Within MACE-MPA-0 (machine-learned potential), Ti6Co5Cu in Immm is found to have a modulus of rigidity (Hill average) of 36.06 GPa, a polycrystalline Young's modulus (Hill) of 100.5 GPa, a Poisson's ratio from the Hill-averaged bulk and shear moduli of 0.393, a vL (polycrystal) of 5.540 km/s, a transverse wave speed cT in a polycrystalline solid of 2.328 km/s and an elastic Debye temperature θD of 329.8 K.
TaSb in P213, no. 198 (keeping the ScSb lattice) was studied in PET-OMat-S (machine-learned potential), where its modulus of rigidity (Hill average) equals 9.24 GPa, its polycrystalline Young's modulus (Hill) equals 26.40 GPa, its single-crystal elastic constant C11 equals 69.53 GPa, its single-crystal elastic constant C12 equals 58.10 GPa, its single-crystal elastic constant C44 equals 12.74 GPa and its Poisson's ratio from the Hill-averaged bulk and shear moduli equals 0.429.
Within SevenNet-0+D3(BJ) (machine-learned potential), AsOF in P21, no. 4 (relaxed from P21) is found to have a modulus of rigidity (Hill average) of 8.67 GPa, a polycrystalline Young's modulus (Hill) of 21.23 GPa and a Poisson's ratio from the Hill-averaged bulk and shear moduli of 0.224.
Within EAM (force field), Co5Pt2 in C2/m, no. 12 is found to have a modulus of rigidity (Hill average) of 54.34 GPa, a polycrystalline Young's modulus (Hill) of 149.5 GPa, a Poisson's ratio from the Hill-averaged bulk and shear moduli of 0.376, a vL (polycrystal) of 4.490 km/s, a transverse wave speed cT in a polycrystalline solid of 2.004 km/s and an elastic Debye temperature θD of 294.0 K.